{"compound": "θ-Al2O3", "system": "silicon-hafnium pair (Si_Al–Hf_Al), charge -1, Cs symmetry, atom: the defect's Si, with 4 O as neighbours", "method": "RPBE at r2SCAN's lattice", "single-atom (Einstein) wavenumber (stiffest axis, with all other atoms held) [cm-1]": 513}
{"compound": "4H-SiC", "system": "nitrogen-fluorine pair (N_C–F_C), 4H polytype, charge 0, C1 symmetry, atom: the defect's N, with 3 Si as neighbours", "method": "PBEsol at r2SCAN's lattice", "single-atom (Einstein) wavenumber (stiffest axis, with all other atoms held) [cm-1]": 797}
{"compound": "monoclinic HfO2", "system": "nitrogen dopant on an oxygen site (N_O), charge +2, at a 3-fold site of O, C1 symmetry, atom: the defect's N, with 1 O and 2 Hf as neighbours", "method": "r2SCAN", "single-atom (Einstein) wavenumber (stiffest axis, with all other atoms held) [cm-1]": 763, "single-atom (Einstein) wavenumber (middle axis, with all other atoms held) [cm-1]": 582, "single-atom (Einstein) wavenumber (softest axis, with all other atoms held) [cm-1]": 347}
{"compound": "α-quartz SiO2", "space_group": "P3_221", "system": "phosphorus-gallium pair (P_Si–Ga_Si), charge 0, C1 symmetry, atom: the defect's P, with 4 O as neighbours", "method": "RPBE at r2SCAN's lattice", "single-atom (Einstein) wavenumber (stiffest axis, with all other atoms held) [cm-1]": 801}
{"compound": "β-Si3N4", "space_group": "P6_3/m", "system": "carbon-carbon pair (C_Si–C_N), charge -3, C1 symmetry, atom: one of the defect's two C, with 1 C and 2 Si as neighbours", "method": "r2SCAN", "remark": "further local modes may be missing", "single-atom (Einstein) wavenumber (stiffest axis, with all other atoms held) [cm-1]": 1160, "single-atom (Einstein) wavenumber (middle axis, with all other atoms held) [cm-1]": 833, "single-atom (Einstein) wavenumber (softest axis, with all other atoms held) [cm-1]": 478}
{"compound": "Si", "system": "fluorine-tin pair (F_i–Sn_Si), charge -1, C3v symmetry, atom: the defect's F, with 1 Si as neighbours", "method": "r2SCAN", "single-atom (Einstein) wavenumber (stiffest axis, with all other atoms held) [cm-1]": 333, "single-atom (Einstein) wavenumber (middle axis, with all other atoms held) [cm-1]": 249, "single-atom (Einstein) wavenumber (softest axis, with all other atoms held) [cm-1]": 247, "single-atom (Einstein) wavenumber (stiffest axis, with all other atoms held, 64-site cell, one k-point) [cm-1]": 345}
{"compound": "sinoite (Si2N2O)", "system": "vacancy-fluorine pair (V_Si–F_O), charge -3, C1 symmetry, atom: the defect's F, with 1 Si as neighbours", "method": "HSE06 at r2SCAN's lattice", "single-atom (Einstein) wavenumber (stiffest axis, with all other atoms held) [cm-1]": 738}
{"compound": "beta-Ga2O3", "space_group": "C2/m", "system": "hydrogen-beryllium pair (H_i–Be_Ga), charge 0, at a 4-fold site of Ga, Cs symmetry, atom: the defect's Be, with 4 O as neighbours", "method": "r2SCAN", "single-atom (Einstein) wavenumber (stiffest axis, with all other atoms held) [cm-1]": 759, "single-atom (Einstein) wavenumber (middle axis, with all other atoms held) [cm-1]": 641, "single-atom (Einstein) wavenumber (softest axis, with all other atoms held) [cm-1]": 411}
{"compound": "AlN", "system": "hydrogen-boron pair (H_i–B_Al), charge -1, Cs symmetry, atom: the defect's H, with 1 B and 2 Al as neighbours", "method": "r2SCAN", "single-atom (Einstein) wavenumber (stiffest axis, with all other atoms held) [cm-1]": 2364, "single-atom (Einstein) wavenumber (middle axis, with all other atoms held) [cm-1]": 1653, "single-atom (Einstein) wavenumber (softest axis, with all other atoms held) [cm-1]": 1444}